First-principles data

Crystal, System, Method, Adsorbate harmonic frequency with the sheet frozen (7th highest mode) [1/cm], Adsorbate harmonic frequency with the sheet frozen (8th highest mode) [1/cm], Adsorbate harmonic frequency with the sheet frozen (9th highest mode) [1/cm], Adsorbate harmonic frequency with the sheet frozen (10th highest mode) [1/cm], Adsorbate harmonic frequency with the sheet frozen (11th highest mode) [1/cm], Adsorbate harmonic frequency with the sheet frozen (12th highest mode) [1/cm]
"single CH4 molecule on suspended graphene with one H-terminated nanopore (ten atoms of two adjacent rings missing, one H on each of 8 rim atoms)", at the transition state for passing through, r2SCAN+rVV10, 1330, 1326, 1305, 295, 238, 187